Calculated properties

compound & system & functional & Wiberg bond order from Sr to the ligand's phosphoryl O & smallest Sr–O(water) Wiberg bond index (WBI) & Sr–H₂O Wiberg bond order (highest value) \\
\hline
aqueous [Sr(HPO4)(H2O)7] & square antiprismatic, singlet, ligand bound by 1 phosphoryl O, protonated at phosphoryl O; ligand, in any protonation state: phosphate & ωB97M-V/SMD//B3LYP-D4 with no outer waters & 0.05 & 0.04 & 0.05 \\